molybdenum trioxide (MoO3) [P-1, triclinic], wavelength: 355, thickness: 2000, diameter: 50, bias: 3, gap: HSE06, bands: semilocal by a photodiode's simulation (drift-diffusion, with HSE06's gap and AMSET on r2SCAN's bands) -> photodetector bandwidth 1.67 GHz, quantum efficiency at a wavelength of 355 nm 94 %, bandwidth-efficiency product (BEP) 1.58 GHz, photocurrent density at saturation 514.6 A/cm²